InLaPd2 in P6_3/mmc, No. 194, r²SCAN geometry / LAK + Boltzmann transport with a constant mean free path (remark: not checked against measurements) / [ρ(B) − ρ(0)]/ρ(0) (orbital, B ⊥ J, mean of three axes, Bλ = 100 T nm) 2.4 % / [ρ(B) − ρ(0)]/ρ(0) (orbital, B ⊥ J, mean of three axes, Bλ = 1000 T nm) 43 % / longitudinal Lorentz-force magnetoresistance Δρ/ρ0 (three-axis mean, B × mean free path = 100 T nm) 1.4 % / longitudinal Lorentz-force magnetoresistance Δρ/ρ0 (three-axis mean, B × mean free path = 1000 T nm) 17 %
cyclo-CCHCH(O)CHCH_ads at the Mo(321) surface / RPBE//rev-vdW-DF2 (remark: the same calculation in rev-vdW-DF2 missed its lab check) / formation energy taking H2O(g), CH4(g) and H2(g) as reference states 6.19 eV
a-SiO2 (4.1 OH/nm²), reaction O-H* + Hf(MeCp)2Me2 → O-Hf(MeCp)2Me* + CH4 (Hf(MeCp)2Me2 = dimethylbis(methylcyclopentadienyl)hafnium) at a full inhibitor layer of (dimethylamino)trimethylsilane (bound by SiMe3(NMe2) + H* → SiC3H9* + C2H7N; 2.8 per nm²), 1.45 nm² supercell, gas pressure 10 Pa / transition-state theory on optB88-vdW//r²SCAN+rVV10 (remark: not checked against measurements; a spectator ligand has slipped on or left its metal; from a constrained structure, not a true saddle; one patch of a glass that a learned potential made; the slab has a lower form; with estimated vibrations) / decadic logarithm of the reverse reaction rate constant, k in s⁻¹, at 250 °C 2.6
gallium arsenide (GaAs), O_As, charge +1, atom: As with 4 Ga at 2.39 to 2.48 Å, 4.5 Å from the defect / HSE06 ΔSCF on r²SCAN geometries (remark: such values missed their lab check; one k-point can split like atoms by about 0.3 eV) / binding-energy shift of the As 3d photoemission peak from its position in the defect-free material 0.38 eV
WSi2 in I4/mmm, Mg on W's site at the stacking fault on (110), with a shift of 1/4[1-11] / RPBE on r²SCAN geometries (remark: not checked against measurements) / segregation energy at the site closest to the fault plane (negative = bound) 0.074 eV / ΔE_seg (most favorable site near the fault, negative = segregation favored) -0.214 eV
gas-phase HCl activation by W(CO)5 through oxidative addition to yield WHCl(CO)5 / PBE0-D3(BJ)//ωB97X-D3(BJ) (remark: the same calculation in ωB97M-V missed its lab check on activation energies) / activation enthalpy ΔH‡ at 298 K for the singlet pathway from isolated reactants -27.0 kJ/mol
the reaction MoO2Cl2* → MoO2Cl* + Cl* on Si-terminated tetragonal MoSi2(112) precovered with 12.1 O per nm², 1.24 nm² cell / rev-vdW-DF2 (remark: this method missed its lab check on clean surfaces' barriers; the layer has a lower arrangement that the search missed; the saddle has no imaginary mode on a rigid slab; the surface itself rearranges; the layer rearranges into a higher form than its reference, and a lower one may exist; may include a further rebuilding of the surface; DFT didn't follow the whole path; it binds differently on the clean surface) / change in apparent activation energy relative to the clean surface, both measured from the gas phase 3.92 eV
layered hexagonal (held flat) GaN with Sr on 8.33% of the cation sites and Zr on 8.33% of the cation sites, stress-free, one quasi-random Ga40Sr4Zr4N48 cell / r²SCAN+rVV10 / volume per cation 24.05 Å³ / axial ratio c/a 1.391
TiN (100), bare, reaction Ru(EtCp)(dmpd) → Ru(EtCp)* + dmpd* (Ru(EtCp)(dmpd) = (2,4-dimethylpentadienyl)(ethylcyclopentadienyl)ruthenium) at a full inhibitor layer of ethanol (bound by EtOH → C2H5O* + ½ H2; 6.7 per nm²), 1.78 nm² supercell, gas pressure 10 Pa / transition-state theory on optB88-vdW//r²SCAN+rVV10 (remark: not checked against measurements; a surface atom is drawn up, over an unknown barrier; from a constrained structure, not a true saddle; the final products' energy is unknown; with estimated vibrations) / log₁₀ of the net reaction rate per surface site (s⁻¹) at 150 °C, side reactions ignored -80.0 / log₁₀ of the net reaction rate per surface site (s⁻¹) at 250 °C, side reactions ignored -65.0 / log₁₀ of the net reaction rate per surface site (s⁻¹) at 350 °C, side reactions ignored -54.8
4H-silicon carbide in P6_3mc, No. 186, Al_Si–V_C complex, 4H polytype, charge +1, on the C site with 4 Si at 1.89 Å and the Si site with 4 C at 1.88 to 1.89 Å, atom: Si with 3 C at 1.86 Å, 2.0 Å from the defect / r²SCAN ΔSCF (remark: such values missed their lab check; the frozen core may make Si's shifts 10 to 20% too large) / Si 2p binding energy shift with respect to the corresponding site in the pristine bulk 0.57 eV / Si 2p core-level binding energy shift relative to the average over Si sites in the perfect crystal 0.59 eV / initial-state term of ΔEB(Si 2p) (defective minus perfect crystal, same site) 1.04 eV / final-state term of the Si 2p CLS (referenced to the equivalent site in the defect-free bulk) -0.47 eV
W_In with added H near the a-Al2O3/a-In3GaZn2O8 interface, a-In3GaZn2O8 side of interface 1, d = 6.5 Å / HSE06 (remark: one site in one model; shallow levels aren't counted) / stable charge state q at EF = EV (amorphous In3GaZn2O8) 4 e / thermodynamically stable charge state for EF at the a-In3GaZn2O8 CBM 3 e
a 6-atom Cu cluster on fluorinated α-Al2O3(0001), with 15.3 bridging F per nm², lowest form found, unreacted with the surface / HSE06+D3(BJ)//r²SCAN+rVV10 (remark: the same calculation in r2SCAN+rVV10 missed its lab check) / energy gain per atom on clustering of isolated adatoms (positive if clustering is favourable) 1.59 eV / cluster binding energy per atom with respect to atoms in vacuum (> 0 if bound) 1.82 eV / splitting energy into 4-atom + 2-atom adsorbed clusters 2.61 eV
hydrogen interstitial (H_i) in low-density amorphous InGaZnO4, density 4.75 g/cc, H sitting 1.57 Å from the Zn it is bonded to, first O neighbour of H at 2.65 Å, defect in the 0 charge state / r2SCAN (remark: a learned potential made the glass) / Bader charge of H -0.16 e
gas-phase dissociative ionization e⁻ + SiCl3(dmae) → SiCl2(dmae)⁺ + Cl + 2 e⁻, dmae: 2-dimethylaminoethoxo / B2GP-PLYP-D3(BJ)//ωB97X-D3(BJ) (remark: not checked against measurements) / 0 K thermochemical limit for the reaction 9.20 eV
Ru(10-10) surface carrying 26.2 adsorbed oxygen atoms per nm², with no termination before adsorption, removal of one surface atom as RuO3(g), in-plane supercell area: 0.92 nm2 / RPBE//r²SCAN+rVV10 (remark: not checked against measurements; a rebuilt layer, which a real surface needn't reach; an upper bound; r2SCAN+rVV10's magnetism here may be an artefact) / E_removal (easiest site found, any ligands from the surface) 3.80 eV
substitutional F on the Ti site 1.3 Å below the Si-terminated C49-TiSi2(021) surface, axes a < c < b, F relaxes off the site / RPBE on rescaled rev-vdW-DF2 geometries (remark: the same calculation in rev-vdW-DF2 missed its lab check on pure metals; the real surface would probably be partly covered by its own adatoms; a host atom moved far off its site; metastable, as the impurity lies lower away from the site) / substitution energy of F for Ti (F referenced to gas-phase HF minus ½ H2, Ti to solid Ti) 2.51 eV / segregation energy relative to the equivalent site 4.5 Å below the surface (negative if this site is favored) -1.81 eV
free pair of neutral chlorine and antimony atoms, lowest-energy state found, zero impact parameter, as a function of c.m. collision energy / scalar-relativistic PBE0 (remark: not checked against measurements) / r_min(E = 1 eV) 1.824 Å / r_min(E = 3 eV) 1.751 Å / r_min(E = 10 eV) 1.598 Å / r_min(E = 30 eV) 1.387 Å / r_min(E = 100 eV) 1.096 Å / r_min(E = 300 eV) 0.827 Å
freestanding HfO2 membrane with (111) faces and 8 cation layers, derived from the monoclinic P21/c polymorph, 4 O replaced by 2 F apiece on each surface per 49 Å² cell / r²SCAN+rVV10 (remark: not checked against measurements) / average cation Bader charge in cation layer 1 from the surface (averaged over both surfaces) 2.73 e / average cation Bader charge in cation layer 2 from the surface (averaged over both surfaces) 2.65 e / average cation Bader charge in cation layer 3 from the surface (averaged over both surfaces) 2.65 e / average cation Bader charge in cation layer 4 from the surface (averaged over both surfaces) 2.65 e
magnesium and niobium co-doped GaN, hexagonal BN-like polymorph with planarity enforced, 16.7% and 8.33% of cation sites respectively, stress-free, Ga36Mg8Nb4N48 SQS supercell, one configuration / HSE06 on r²SCAN+rVV10 geometries (remark: not checked against measurements) / VBO vs. wurtzite phase, anion-site alignment 0.42 eV / conduction band minimum relative to that of the wurtzite phase, anion-aligned -0.45 eV
amorphous In-Ga-Zn oxide (In:Ga:Zn = 1:3:2), Zn atom (neighbours O at 1.89, 1.90 and 1.94 Å; nearest metal Zn at 2.94 Å; 1.88 Å from the defect) at an O vacancy (charge +1; the missing O was bonded to 1 In, 1 Ga and 2 Zn; nearest metals Ga at 1.6 Å, Zn at 1.9 Å, Zn at 2.3 Å, In at 2.7 Å and Ga at 3.5 Å) / r2SCAN (remark: not checked against measurements; a learned potential made the glass; the isotropic part lacks core polarization; this form is never the stable one in HSE06) / ⁶⁷Zn Fermi contact coupling constant 20.1 MHz / smallest-magnitude ⁶⁷Zn A-tensor principal component 12.2 MHz / zinc-67 principal hyperfine parameter A of intermediate magnitude 16.6 MHz / largest-magnitude principal component of the zinc-67 hyperfine interaction 31.5 MHz
one Ru interstitial in phosphorus-doped silica glass with one P per eight Si, q = 0, mean over supercells / PBEsol on r²SCAN geometries (remark: not checked against measurements; the glass is a bond-switching model) / energy barrier to migrate 10 Å from the most stable site 2.20 eV
gas-phase dissociation SiF(NMe2)2 → Si(NMe2)2 + F / ωB97M-V//ωB97X-D3(BJ) (remark: not checked against measurements) / BDE at 0 K 4.53 eV
an isolated pair of neutral Co and Cs atoms, lowest electronic state found, head-on collision, by centre-of-mass energy / scalar-relativistic Hartree-Fock (remark: not checked against measurements) / r_min(E = 10 eV) 1.785 Å / r_min(E = 30 eV) 1.421 Å / r_min(E = 100 eV) 1.108 Å / r_min(E = 300 eV) 0.872 Å / r_min(E = 1000 eV) 0.630 Å / r_min(E = 3000 eV) 0.4523 Å
interstitial H near the interface of GeO2 on Ge(001), 1.7 Å into the amorphous GeO2 from interface 1, bonded to 1 O at charge +1, bonded to 1 H at charge -1, Fermi level at the VBM of Ge, against H2 molecules / HISS (remark: one site in one model; not checked against measurements) / defect formation energy E_f for q = +1 -0.18 eV